HSE06 gives Bi2InS4I(010) in C2/m (3.9 Å film) a specific surface energy of 0.11 J m-2.

r²SCAN gives Al2MoO6(001) in P42/mnm (8.6 Å film) a specific surface energy of 1.49 J m-2.

LDA gives the (101) surface of Zr4Cu3 in I4/mmm (12.7 Å film) (remark: doubtful: it includes the strain energy of another functional's geometry) a specific surface energy of 2.24 J m-2.

HSE06 gives Hf2Zr2C3(001) in P-1 (11.2 Å film) (remark: doubtful: it includes the strain energy of another functional's geometry) a specific surface energy of 2.22 J m-2.

PET-OMat-S (machine-learned potential) gives zircon TbVO4(100) (10.7 Å film) a specific surface energy of 0.51 J m-2.

r²SCAN gives the (110) surface of MgSnBi2 in I-42d (7.1 Å film) a specific surface energy of 0.41 J m-2.

HISS predicts that Cd3SnSe4(100) in I-42m (15.6 Å film) (remark: doubtful: it includes the strain energy of another functional's geometry) has a specific surface energy of 0.60 J m-2.

LDA predicts that Cu2Sn3(0001) in R-3c (10.5 Å film) (remark: doubtful: it includes the strain energy of another functional's geometry) has a specific surface energy of 1.08 J m-2.

HISS gives Ti2MoAu(110) in Fm-3m (6.7 Å film) (remark: doubtful: it includes the strain energy of another functional's geometry) a specific surface energy of 2.33 J m-2.

TM gives IrNi(100) in I41/amd (5.4 Å film) (remark: doubtful: it includes the strain energy of another functional's geometry) a specific surface energy of 3.31 J m-2.

PBEsol predicts that Fr5AuBr4(100) in I4/mmm (10.3 Å film) has a specific surface energy of 0.17 J m-2.

HSE06 predicts that YAl(001) in Cmcm (11.0 Å film) (remark: doubtful: it includes the strain energy of another functional's geometry) has a specific surface energy of 1.16 J m-2.

MACE-MPA-0 (machine-learned potential) gives V4FeGe3(100) in I4/mcm (9.4 Å film) a specific surface energy of 2.27 J m-2.

HSE06 predicts that tetragonal scheelite LuNbO4(001) (10.7 Å film) has a specific surface energy of 0.87 J m-2.

PBEsol gives Y2Fe3Al(10-10) in P63/mmc (8.9 Å film) a specific surface energy of 1.56 J m-2.

PET-MAD-S 1.6 (machine-learned potential) predicts that Cd5S4Se(100) in I-4 (13.9 Å film) has a specific surface energy of 0.77 J m-2.